First-principles data

According to G0W0 from r2SCAN, NaAuF2 (R-3m, rhombohedral) (start: r²SCAN) has a smallest vertical quasi-particle gap at the G₀W₀ level with an r²SCAN reference of 4.86 eV and a difference between the direct and fundamental band gaps (G0W0 from r2SCAN) of 1.31 eV.

At the r²SCAN level, SrCu2As2 (I4/mmm, tetragonal) shows a fraction of incident solar radiation absorbed by a flat surface of 52 %, a localised surface plasmon Q factor (−ε1/ε2) for 532 nm light of 0.00, a reflectance at 532 nm of 48 %, a daylight transmittance at a film thickness of 10 nm of 48 % and a reflectance difference between polarizations at 532 nm of 37 points.